First-principles data

r2SCAN+rVV10 run on Mg2Cd2Te3S in C2 finished: net spin moment = 0.00 μB per atom